Calculated properties

compound & symmetry & system & functional & remark & result \\
\hline
hydroxylated Al$_2$O$_3$(0001) of the α phase, with 15.3 bridging OH groups per nm² & - & reaction O-H* + Si(NCO)4 → O-Si(NCO)3* + HNCO (first ligand exchange), calculated in a cell of 1.37 square nanometers & HSE06-D3(BJ)//r²SCAN+rVV10 & not checked against measurements & adsorption energy E$_{ads}$ of the reactant (negative = exothermic) -1.04 eV; reaction energy with reactants and products at infinite separation -0.79 eV; ΔE from infinitely separated reactants to infinitely separated products for the best of the sites tested -1.21 eV; E(adsorbed products before desorption) − E(separated reactants) -1.43 eV; energy cost of releasing the product molecule from the surface into the gas phase 0.64 eV \\
C-type Y$_2$O$_3$ & - & Ca$_{\mathrm{Y}}$–F$_{\mathrm{O}}$ center, charge +1, spin 1/2, on the Y site with 6 O at a mean 2.28 Å, about C1 symmetry, nucleus: Ca with 5 O at 2.28 to 2.48 Å and 1 F at 2.43 Å, part of the defect, 2.48 Å from the atom with the most spin & PBEsol on HSE06 geometries & the isotropic part lacks core polarization & isotropic ⁴³Ca hyperfine coupling a 1.26 MHz; anisotropic ⁴³Ca hyperfine constant b (A∥ = a + 2b) -0.34 MHz \\
indium gallium oxide (amorphous, 1 In per 2 Ga) & - & Ga atom (with a share of the trapped electrons; neighbours O at 1.92, 1.94 and 1.95 Å; nearest metal Ga at 2.68 Å; 1.64 Å from the defect) at an O vacancy (charge 0; the missing O was bonded to 3 Ga; nearest metals Ga at 1.5 Å, Ga at 1.6 Å, Ga at 2.6 Å, In at 3.1 Å and Ga at 3.4 Å) & LAK ΔSCF on r²SCAN geometries & not checked against measurements; a learned potential made the glass & Ga 2p core-level binding energy shift relative to the Ga average in the defect-free film -0.69 eV \\
pristine Ni(111) & - & ordered monolayer of the carboxylic acid C13H26O2 (R-COOH → RCOO* + ½ H2, R = dodecyl), 4.81 × 10¹⁴ molecules/cm², 1 per cell & optB88-vdW on rev-vdW-DF2 geometries & this kind of calculation missed its lab check; such changes were mostly too negative; noisy by about 0.05 eV & WF shift vs. uncoated substrate -1.49 eV \\
the aqueous cleavage of the Zr-O bond of Zr(OH)3-OZr(OH)3 (a cluster model of ZrO2) by HF & - & 1 further explicit water, etchant at 1 mol/L, a path on which the metal first binds the new group & r²SCAN-D4/SMD//B3LYP-D4 & this method missed its lab check; rough, as its top isn't a saddle; the metal has fewer neighbors than in many solids, so may react far more easily than its film; the metal may hold too few waters; ωB97M-V's barriers on metals are below measured ones; forms with a further bridge, which can be much lower, were left out & overall free-energy barrier ΔG‡ (25 °C, largest climb from the reactants or any earlier minimum) 55.2 kJ mol⁻¹; log10 of the per-bond transition state theory rate in s⁻¹ at 25 °C in 1 M etchant 3.1 \\
hydroxylated monoclinic HfO$_2$(-111) with terminal and bridging OH densities of 2.3 and 2.3 nm⁻² respectively & - & band of the skeletal bend at C bonded to Mo and O (mixed with the skeletal bend at Mo bonded to five C and O; the 2nd highest in wavenumber of 4 such; one mode per cell) at the reacting site after the step Mo(CO)6 → Mo(CO)5* + CO, cell covering 1.3 square nanometres & rev-vdW-DF2 & such values missed their lab check in r2SCAN+rVV10; the product may have lower forms & harmonic normal-mode frequency 457 cm-1 \\
reaction Ir(EtCp)(cod)* → Ir(cyclo[C(CH2CH2)CHCHCHCH])(cod)* + H* on Ir(100) & - & cod: 1,5-cyclooctadiene & optB88-vdW//rev-vdW-DF2 & the same calculation in rev-vdW-DF2 missed its lab check & transition-state energy relative to the adsorbed reactant 0.68 eV; transition-state energy relative to the gas-phase reactant -1.15 eV \\
Ge(100)-(2×1) with coadsorbed SH and H (one pair per dimer, all SH along one edge of the dimer row) & - & band of the antisymmetric C-H stretch of CH3 bonded to Si (6 modes per cell) at the reacting site after the step S-H* + SiMe3(NMe2) → S-SiMe3* + HNMe2, cell covering 1.3 square nanometres & r²SCAN+rVV10 & the product may have lower forms & average bond length for the stretching mode 1.093 Å; axial component of the bond's Cartesian interatomic force constant 30.2 eV/Å² \\
N interstitial near the SiO$_2$/Si$_3$N$_4$ interface & - & distance to interface 1 = 1.2 Å, in a-SiO$_2$, CN(N) = 1 at q = +3, CN(Si) = 3 at q = -3 & HISS & one site in one model; shallow levels aren't counted; includes a wider rearrangement of the stack; its rebonding leaves an atom further out short of a bond; the defect moves or rebonds away from this site; its depth differs with its charge & preferred charge state for a Fermi level at the valence band top of amorphous Si$_3$N$_4$ 2 e; charge state of lowest formation energy at the conduction band minimum of amorphous Si$_3$N$_4$ -3 e \\
hexagonal NbN & P-6m2, #187 & C trapped at a vacancy of Nb & r²SCAN & not checked against measurements & common logarithm of the vacancy content per matrix atom that puts half of the C in C–vacancy complexes at 100 °C -29.6; common logarithm of the vacancy content per matrix atom that puts half of the C in C–vacancy complexes at 400 °C -16.5; common logarithm of the vacancy content per matrix atom that puts half of the C in C–vacancy complexes at 800 °C -10.5 \\
4H-SiC & - & F$_{\mathrm{C}}$–O$_{\mathrm{i}}$ center, 4H polytype, charge state 0, point group Cs & RPBE at r²SCAN's lattice & - & average distance between the defect O and its 2 neighbouring Si atoms in a supercell of 96 lattice sites sampled at a single k-point 1.654 Å; average distance between the defect F and its 2 neighbouring Si atoms in a supercell of 96 lattice sites sampled at a single k-point 1.789 Å \\
cubic AuAl$_2$ & Fm-3m, #225 & He trapped at a vacancy of Au, He surrounded by 8 Al and 5 Au, including the cost of creating the vacancy, relative to gas-phase He and pure elemental Au & PBEsol on rescaled r²SCAN geometries & not checked against measurements; a site further from the vacancy may bind it more & E$_{sol}$ (no ZPE) 3.87 eV; ZPE-corrected solution energy (ZPE from r2SCAN) 3.96 eV \\